Task: estimate the DFT (r2SCAN) result for oxygen vacancy (V_O) in the vicinity of the Al$_{2}$O$_{3}$/Si(001) interface (6.7 Å into the amorphous Al2O3 from interface 1, the upper (001) face of Si against Al2O3, total charge +1, reaction: H in the O vacancy → the vacancy + H on a nearby anion) (remark: one path at one site in one model; only H's modes are counted; not checked against measurements).
Answer: forward-barrier shift from zero-point motion with hydrogen -0.090 eV, zero-point energy contribution to the forward reaction barrier for deuterium -0.064 eV, zero-point energy correction to the reverse barrier for hydrogen -0.142 eV, zero-point vibrational energy correction to the reverse activation barrier, deuterium isotope -0.101 eV, reaction ZPE change, products minus reactants, with ¹H 0.053 eV and reaction-energy shift from zero-point motion for ²H 0.037 eV

Task: estimate the DFT (r2SCAN) result for a regular Si-N bond in the near-interface region between nitrided SiO$_{2}$ and the polar faces of 4H-SiC (1.6 Å into the amorphous SiO2 from interface 1, the Si face, (0001), of 4H-SiC against nitrided SiO2, total charge 0, reaction: Si-N + HF → Si-F + H-N) (remark: one path at one site in one model; may include a change elsewhere in the stack; only H's modes are counted; not checked against measurements).
Answer: forward-barrier shift from zero-point motion with hydrogen -0.122 eV, zero-point energy contribution to the forward reaction barrier for deuterium -0.086 eV, zero-point energy correction to the reverse barrier for hydrogen -0.151 eV, zero-point vibrational energy correction to the reverse activation barrier, deuterium isotope -0.107 eV, reaction ZPE change, products minus reactants, with ¹H 0.030 eV and reaction-energy shift from zero-point motion for ²H 0.021 eV